Task: estimate the HSE06 hybrid DFT result for AlN in Fm-3m (+1.5% uniaxial strain along [001], other dimensions held).
Answer: electron effective mass 0.38 m_e